crystal, space group, functional, result, observed
trigonal Ba1 K1, P-3m1, r²SCAN, density 2.04 g/cm³; cohesive energy 1.43 eV/atom, -
tetragonal Al2 Rb1 Te4 Tl1, I422, r2SCAN+rVV10, density 5.52 g/cm³; energy above competing phases 4 meV/atom; cohesive energy 3.34 eV/atom, -
Na2AlBS4, I-42m, r²SCAN, density 2.20 g/cm³; cohesive energy 3.95 eV/atom, -
rhombohedral Sb1 Se2 Tl1, R3m, r²SCAN, density 6.89 g/cm³; energy above competing phases 15 meV/atom; cohesive energy 2.80 eV/atom, -
hexagonal Ba4 O12 Sn1 Ti3, P63mc, r2SCAN+rVV10, density 6.25 g/cm³; energy above competing phases 8 meV/atom; cohesive energy 6.32 eV/atom, -
anticotunnite Li2S, -, r²SCAN, density 1.77 g/cm³; energy above competing phases 60 meV/atom; cohesive energy 3.49 eV/atom, "Li2S (Fm-3m): density 1.7 g/cm³, cohesive energy 3.59 eV per atom (heats of formation)"
tetragonal B1 Mg1 N2 Na1, I-4m2, r²SCAN, density 2.30 g/cm³; energy above competing phases 141 meV/atom; cohesive energy 4.50 eV/atom, -
monoclinic O9 Se4 Zn2, C2, r2SCAN+rVV10, density 4.85 g/cm³; energy above competing phases 40 meV/atom, -
orthorhombic I2 Pb1, Pbcn, r2SCAN+rVV10, density 5.80 g/cm³; energy above competing phases 41 meV/atom; cohesive energy 2.69 eV/atom, "I2 Pb1 (P-3m1): cohesive energy 140.5 kcal/mol (298 K); I2 Pb1 (hexagonal, P-3m1): density 6160 kg/m³, or 6.16 g/cm³ (298 K)"
Cs2UZrO6, Fm-3m, LDA, density 7.58 g/cm³, -
cubic Ni1 Rh1 Zn2, Fm-3m, r²SCAN, density 9.72 g/cm³; energy above competing phases -8 meV/atom; cohesive energy 3.63 eV/atom; states at Fermi level 0.37 per eV per atom, -
hexagonal Au1 Cs1, P63/mmc, r²SCAN, density 6.78 g/cm³; energy above competing phases 8 meV/atom; cohesive energy 2.41 eV/atom; states at Fermi level 0.33 per eV per atom, "Au1 Cs1 (CsCl type, Pm-3m): density 7.065 g/cm³"